DFT results

Crystal  Case  Theory  Remark  Δ_subS at 298 K and 1 bar [J/(mol K)]
sublimation In3(C2H6Sb)3(Me)6(s) → In3(C2H6Sb)3(Me)6(g) (C2H6Sb has SMILES [CH3][Sb-][CH3])  crystalline molecular solid, P21/c symmetry, primitive-cell Z = 4  rev-vdW-DF2  this method missed its lab check on differences between like compounds; probably too high, as the crystal has no thermal expansion or disorder; a very soft mode may overstate the entropy and pressure  349
the sublimation Cd2(S2CNEt2)4(s) → Cd2(S2CNEt2)4(g)  molecular crystal, space group P21/c, 2 formula units per primitive cell  rev-vdW-DF2  this method missed its lab check on differences between like compounds; probably too high, as the crystal has no thermal expansion or disorder  333
solid-state SiH3I  crystalline molecular solid, P21/c symmetry, primitive-cell Z = 4  rev-vdW-DF2  this method missed its lab check on differences between like compounds; probably too high, as the crystal has no thermal expansion or disorder  149
W4Cl16S4 sublimation  crystalline molecular solid, P21/c symmetry, primitive-cell Z = 2  rev-vdW-DF2  this method missed its lab check on differences between like compounds; probably too high, as the crystal has no thermal expansion or disorder  333
the sublimation Ga2(C6H12NO)2(Me)4(s) → Ga2(C6H12NO)2(Me)4(g) (C6H12NO has SMILES CC([O-])=NC(C)(C)C)  molecular crystal, space group P-1, hypothetical packing copied from the Al analogue  rev-vdW-DF2  this method missed its lab check on differences between like compounds; probably too high, as the crystal has no thermal expansion or disorder; a free molecule has an imaginary mode  259
sublimation Zn2(C10H24N3O)2(Me)2(s) → Zn2(C10H24N3O)2(Me)2(g) (C10H24N3O has SMILES CN(C)CC([O-])(CN(C)C)CN(C)C)  crystalline molecular solid, P21/c symmetry, primitive-cell Z = 2  rev-vdW-DF2  this method missed its lab check on differences between like compounds; probably too high, as the crystal has no thermal expansion or disorder  284
sublimation Al2(NHtBu)2Cl4(s) → Al2(NHtBu)2Cl4(g)  molecular solid, P21/c, 2 f.u. per primitive cell, assumed isostructural with the gallium analogue  rev-vdW-DF2  this method missed its lab check on differences between like compounds; probably too high, as the crystal has no thermal expansion or disorder; a very soft mode may overstate the entropy and pressure  227
solid palladium acetylacetonate (Pd(acac)2)  crystalline molecular solid, P21/c symmetry, primitive-cell Z = 2  rev-vdW-DF2  this method missed its lab check on differences between like compounds; probably too high, as the crystal has no thermal expansion or disorder  235
sublimation 1/2 Ti2(OiPr)4Cl4(s) → TiC6Cl2H14O2(g)  crystalline molecular solid, P21/c symmetry, primitive-cell Z = 2  rev-vdW-DF2  this method missed its lab check on differences between like compounds; probably too high, as the crystal has no thermal expansion or disorder; a very soft mode may overstate the entropy and pressure  282
the sublimation Al3(OMe)3Cl6(s) → Al3(OMe)3Cl6(g)  molecular crystal, space group P21/c, 4 formula units per primitive cell  rev-vdW-DF2  this method missed its lab check on differences between like compounds; probably too high, as the crystal has no thermal expansion or disorder  236
Mo2O2Cl8 sublimation  crystalline molecular solid, P-1 symmetry, primitive-cell Z = 1  rev-vdW-DF2  this method missed its lab check on differences between like compounds; probably too high, as the crystal has no thermal expansion or disorder  207
solid Rh(cod)(C5H5)  molecular crystal, space group P21/c, 4 formula units per primitive cell, hypothetical packing copied from the Co analogue  rev-vdW-DF2  this method missed its lab check on differences between like compounds; probably too high, as the crystal has no thermal expansion or disorder; a very soft mode may overstate the entropy and pressure  208
the sublimation 1/2 Os2(C5HF6N2)2(CO)6(s) → OsC8F6HN2O3(g) (C5HF6N2 has SMILES FC(F)(F)c1cc(C(F)(F)F)[n-]n1)  molecular crystal, space group P-421m, 2 formula units per primitive cell  rev-vdW-DF2  this method missed its lab check on differences between like compounds; probably too high, as the crystal has no thermal expansion or disorder  285
Mo2Cl10 sublimation  molecular crystal, orthorhombic, sp. gr. Pnma, 4 f.u. per unit cell  rev-vdW-DF2  this method missed its lab check on differences between like compounds; probably too high, as the crystal has no thermal expansion or disorder; the crystal's vibrations may need more k-points; the crystal's electronic state is unsure  206
solid chromium acetylacetonate (Cr(acac)3)  crystalline molecular solid, P21/c symmetry, primitive-cell Z = 4  rev-vdW-DF2  this method missed its lab check on differences between like compounds; probably too high, as the crystal has no thermal expansion or disorder  282
solid Ti(C8H11)Br3 (C8H11 has SMILES Cc1cc[c-](C)c1C)  crystalline molecular solid, P-1 symmetry, primitive-cell Z = 2  rev-vdW-DF2  this method missed its lab check on differences between like compounds; probably too high, as the crystal has no thermal expansion or disorder  206